DFT results

Crystal, Space group, System, Functional, Remark, Result, experimental value
TbInS2, No. 12, -, DFT-PBEsol, -, lattice constant a 6.796 Å; lattice constant b 3.925 Å; lattice constant c 7.688 Å; density 5.726 g/cm³; mean distance to the nearest neighbour 2.826 Å; mean distance from Tb to its 6 nearest neighbours 2.725 Å, -
β-Y2Si2O7, No. 12, "barium at the yttrium position (Ba_Y), site fraction 1/6", DFT-r2SCAN, -, lattice constant a 6.975 Å; lattice constant b 9.206 Å; lattice constant c 4.721 Å; mean distance from the doped site to its 6 nearest neighbours 2.685 Å; change in volume per atom 3.741 %, -
YbCuAl2, C2/m, -, DFT-r2SCAN, -, lattice constant a 9.375 Å; lattice constant b 5.414 Å; lattice constant c 8.944 Å, -
Sc2HfN3, No. 164, "phosphorus at the nitrogen position (P_N) (next to 3 Hf and 3 Sc), site fraction 1/12", DFT-r2SCAN, -, lattice constant a 3.235 Å; lattice constant c 7.930 Å; mean distance from the doped site to its 6 nearest neighbours 2.411 Å; change in volume per atom 4.799 %, -
SnSiGe2, No. 8, -, DFT-HSE06, -, lattice constant a 4.117 Å; lattice constant b 7.155 Å; lattice constant c 13.65 Å, -
CaO2, No. 71, -, DFT-HSE06, -, lattice constant a 3.971 Å; lattice constant b 4.212 Å; lattice constant c 4.578 Å; density 3.126 g/cm³; mean distance to the nearest neighbour 1.779 Å; shortest distance between two atoms 1.466 Å, CaO2 (I4/mmm): density 3.23 g/cm³
MgHgSe2, I-42d, -, DFT-HSE06, -, lattice constant a 6.044 Å; lattice constant c 12.19 Å; density 5.709 g/cm³; mean distance to the nearest neighbour 2.602 Å; shortest distance between two atoms 2.578 Å, -
Fe3O4, No. 227, "zirconium at the iron position (Zr_Fe) (4-fold site), dopant: Zr, 4.17%", DFT-PBEsol, "doubtful: the cells may be in different spin or electronic states, so their differences needn't come from the stated change", lattice constant a 8.381 Å; mean distance from the doped site to its 4 nearest neighbours 1.972 Å; change in volume per atom 13.02 %, -
GaB3N2P2, No. 8, -, r2SCAN+D3(BJ), doubtful: a label or description may not fit the structure that was computed, lattice constant a 12.00 Å; lattice constant b 2.892 Å; lattice constant c 10.12 Å, -
Cu2HgSnS4, No. 121, "lead at the mercury position (Pb_Hg), site fraction 1/4", DFT-r2SCAN, -, lattice constant a 5.664 Å; lattice constant c 10.85 Å; mean distance from the doped site to its 4 nearest neighbours 2.787 Å; change in volume per atom 1.970 %, -
Nb6MoRu, No. 200, -, DFT-r2SCAN, -, lattice constant a 5.175 Å, -
MgScCu4, No. 216, -, DFT-r2SCAN, -, lattice constant a 7.002 Å, -
ZrPdNiSn, F-43m, -, DFT-r2SCAN, -, lattice constant a 6.446 Å, -
CaPtIn6, No. 123, -, DFT-r2SCAN, "doubtful: the k-mesh, or the interpolation on it, may be too coarse", lattice constant a 4.579 Å; lattice constant c 9.691 Å, -
Mo4Se7S, No. 160, "arsenic at the selenium position (As_Se) (site 3 of 3), site fraction 1/14", r2SCAN+D3(BJ), -, lattice constant a 6.604 Å; lattice constant c 18.92 Å; mean distance from the doped site to its 3 nearest neighbours 2.518 Å; change in volume per atom -1.611 %, -
SrAg2Si2, I4/mmm, "Ba substituting for Sr, 1 in 5", DFT-r2SCAN, -, lattice constant a 4.421 Å; lattice constant c 10.49 Å; mean distance from the doped site to its 16 nearest neighbours 3.407 Å; change in volume per atom 1.541 %, -
La3Pt7Ag2, No. 12, "gold at the silver position (Au_Ag), site fraction 1/6", DFT-r2SCAN, -, lattice constant a 9.568 Å; lattice constant b 5.525 Å; lattice constant c 9.516 Å; mean distance from the doped site to its 6 nearest neighbours 2.775 Å; change in volume per atom 0.087 %, -
CoPt3, No. 221, "palladium at the platinum position (Pd_Pt), site fraction 1/24", DFT-r2SCAN, -, lattice constant a 3.869 Å; mean distance from the doped site to its 12 nearest neighbours 2.735 Å; change in volume per atom -0.096 %, -
LaCu3S3, No. 148, "selenium at the sulfur position (Se_S), site fraction 1/12", DFT-r2SCAN, -, lattice constant a 6.777 Å; lattice constant c 20.07 Å; mean distance from the doped site to its 4 nearest neighbours 2.490 Å; change in volume per atom 1.078 %, -
TiMo3Se2Te6, No. 156, -, r2SCAN+rVV10, -, lattice constant a 3.533 Å; lattice constant c 27.69 Å, -
MgZrRhGa, No. 216, -, DFT-r2SCAN, -, lattice constant a 6.476 Å; density 7.046 g/cm³; mean distance to the nearest neighbour 2.804 Å; mean distance from Zr to its 8 nearest neighbours 2.804 Å, -
B2 MnPd, -, "silver at the palladium position (Ag_Pd), site fraction 1/16", DFT-PBEsol, -, lattice constant a 3.058 Å; mean distance from the doped site to its 8 nearest neighbours 2.683 Å; change in volume per atom 0.734 %, -
Sr6ZnIn, No. 12, "hafnium at the strontium position (Hf_Sr) (12-fold site), site fraction 1/24", DFT-PBEsol, -, lattice constant a 7.932 Å; lattice constant b 7.931 Å; lattice constant c 10.79 Å; mean distance from the doped site to its 12 nearest neighbours 3.960 Å; change in volume per atom -3.624 %, -
Ba2NiTe4O10Cl2, No. 2, -, DFT-r2SCAN, -, lattice constant a 5.530 Å; lattice constant b 7.805 Å; lattice constant c 8.976 Å, -